Computed values

1. ScInS2 [P63/mmc], (0001)-oriented surface, half a layer of In termination above S: DFT-r2SCAN E_surf 0.07 J m⁻²
2. Na2CdCl4 [Pbam], (010)-oriented surface, Cl termination above Na: DFT-r2SCAN E_surf 0.27 J m⁻²
3. luberoite (Pt5Se4), (001)-oriented surface, Pt termination above 2 Se: DFT-r2SCAN E_surf 0.54 J m⁻²
4. AgRuF6 [R-3], (01-12)-oriented surface, F termination above 2 F: DFT-r2SCAN E_surf 0.15 J m⁻²